Calculated properties

Within WC, orthorhombic Zn2Ca2S3O (Pmm2, orthorhombic) is found to have an electron effective mass of 0.27 m0.
Rb2AgRhCl6 (P-3m1) was studied in r2SCAN, where its electron effective mass equals 1.41 m0.